Calculated properties

With harmonic transition-state theory on rev-vdW-DF2, we obtain for the reaction Al(dmap)(CH3)2* → Al(CH3)2* + dmap* on Al/Cu-terminated θ-CuAl2(101) (dmap: 1-dimethylamino-2-propoxide) (remark: this method missed its lab check on barriers; DFT didn't follow the whole path) a log10 of the forward rate constant in s⁻¹ (200 °C) of 4.3, a log10 of the forward rate constant in s⁻¹ (300 °C) of 5.7, a log10 of the forward rate constant in s⁻¹ (400 °C) of 6.7, a log10 of the backward rate constant in s⁻¹ (300 °C, per site at unit coverages) of 5.9 and a log10 of the reaction probability per collision from the gas (300 °C) of -0.3. With HSE06 + a hydrogenic model with r2SCAN's band mass, we obtain for Mg$_{Ga}$ in luzonite-type Ga$_3$AlAs$_4$ (alloy with an ordered atomic arrangement) (remark: not checked against measurements) a transition level above valence band (0/-1) of 0.04 eV and a transition level below conduction band (0/-1) of 1.63 eV. Calculations on an isolated Cr adatom on Cl-terminated Si(100)-(2×1) (one Cl per dimer atom) with transition-state theory on rev-vdW-DF2 with r2SCAN+rVV10's prefactor (remark: the same calculation in r2SCAN+rVV10 missed its lab check on barriers; the adatom is metastable, as it's lower once it enters or rearranges the surface; only a scale, as the barrier is under 3 kT) yield a rate per path of hopping in the easiest direction (400 °C) of 6.4e+10 s⁻¹. With DFT-r2SCAN, we obtain for a Zn atom (bonded to 4 O at 1.94 to 2.02 Å) (the lower in coupling of 2 such) in amorphous Ga-Zn oxide (Ga:Zn = 1:5) (defect-free, quenched sample 6) (remark: such values missed their lab check; a learned potential made the glass) a quadrupole coupling C_Q of ⁶⁷Zn of 10.4 MHz and a field-gradient asymmetry η of 0.57. With harmonic transition-state theory on optB88-vdW//rev-vdW-DF2, we obtain for Ru(c-CCHCHCHCHCH)* → Ru* + c-CCHCHCHCHCH* on Ru(10$\bar{1}$5) (remark: the same calculation in rev-vdW-DF2 missed its lab check on barriers; an adsorbate's ring lies on the surface, and has nearly left its metal; no saddle, and the path may rise further) a log10 of the forward rate constant in s⁻¹ (200 °C) of 9.4, a log10 of the forward rate constant in s⁻¹ (300 °C) of 9.9 and a log10 of the forward rate constant in s⁻¹ (400 °C) of 10.3. With DFT-HSE06, we obtain for Pt$_{Ti}$ in rutile titanium dioxide (charge +2, spin 1, about C1 symmetry, nucleus: Pt with 6 O at 1.91 to 1.97 Å, part of the defect, 1.91 Å from the atom with the most spin) (remark: transition-metal guests' couplings missed their lab check; much of the isotropic part may be the PAW potential's error; the orbital term is left out, and may be large) an isotropic ¹⁹⁵Pt hyperfine coupling a of -482 MHz. With r2SCAN+rVV10, we obtain for a TiO$_2$/SnO$_2$ superlattice (rutile phase, (101) stacking) (alternating 3 and 1 cation planes, zero stress, space group Pc, ideal rutile axes) (remark: not checked against measurements; the rutile cell can't hold a distortion that may lower it; functionals disagree on whether it's polar; undoped rutile TiO2 comes out much too soft) a mean polar displacement of Ti along a of 0.004 Å, a mean polar displacement of Ti along b of 0.000 Å, a mean polar displacement of Ti along c of 0.002 Å and an ionic polarization from formal charges of 0.7 μC/cm². With DFT-r2SCAN, we obtain for In on Si's site near the interface of amorphous SiO2 on amorphous InGaZnO4 (5.8 Å into the amorphous SiO2 from interface 2, at a site bonded to 4 O) (remark: one site in one model; a metastable level in HSE06; the same calculation in HSE06 missed its lab check) a transition level above valence band of amorphous InGaZnO4 (0/-1) of 0.23 eV. Calculations on an O atom (bonded to 1 In and 3 Zn; 2.86 Å from the defect) at an O vacancy (charge +2; the missing O was bonded to 4 In; nearest metals In at 2.6 Å, In at 2.7 Å, In at 2.7 Å, In at 2.8 Å and Zn at 3.4 Å) in amorphous In-Zn oxide (In:Zn = 1:1) with DFT-r2SCAN (remark: not checked against measurements; a learned potential made the glass; includes a lasting rearrangement of the glass; without the cell's charged background, about 0.2 eV higher per unit of positive charge; with the core hole its sign may differ) yield an initial-state O 1s binding-energy shift (relative to its element's mean in the defect-free film) of -0.20 eV and an initial-state O 1s binding-energy shift (relative to the same atom without the defect) of 0.10 eV. Calculations on TiO$_2$ in the rutile structure with Sc on 2 of the Ti sites and 1 O site left vacant in 24 formula units (lowest in energy of the configurations sampled, zero-stress P1 structure, undistorted rutile axes a ≤ b, monodomain at 0 K with strain held fixed) with DFT-PBEsol (remark: the same calculation in r2SCAN+rVV10 missed its lab check; the cell is polar, so this may be a frozen ferroelectric's response; undoped rutile TiO2 comes out much too soft) yield a permittivity between fields of ±1 MV/cm (along c) of 301, a polarization induced by 1 MV/cm (along c, in the stiffer sense) of 24.17 μC/cm², an energy density stored at 1 MV/cm (along c, in the stiffer sense) of 8.81 J/cm³, a polarization induced by 1 MV/cm (along c, in the softer sense) of 28.92 μC/cm² and an energy density stored at 1 MV/cm (along c, in the softer sense) of 10.77 J/cm³. With DFT-PBEsol, we obtain for a freestanding (110) thin film (t = 1.1 nm) of cobalt (Fm$\bar{3}$m) (9 atomic layers thick, [1$\bar{1}$0] transport direction, T = 300 K) (remark: not checked against measurements; a lower magnetic state may have been missed) a ballistic conductance per width (Fermi level shifted by -0.2 eV) of 19.3 G₀/nm, a ballistic conductance per width (Fermi level shifted by -0.1 eV) of 19.8 G₀/nm, a ballistic conductance per width (Fermi level shifted by +0.1 eV) of 20.2 G₀/nm and a ballistic conductance per width (Fermi level shifted by +0.2 eV) of 20.3 G₀/nm. Calculations on Pt$_{Mg}$ in MgZn$_7$Se$_8$ (F$\bar{4}$3m) (alloy with an ordered atomic arrangement) with r2SCAN with HSE06 band edges (remark: spin-orbit coupling matters here, and is left out; less sure for a partly filled d or f shell; the host's gap may be too narrow) yield a transition level above valence band (+1/0) of 0.84 eV, a transition level below conduction band (+1/0) of 1.65 eV, a transition level above valence band (0/-1) of 1.80 eV and a transition level below conduction band (0/-1) of 0.70 eV.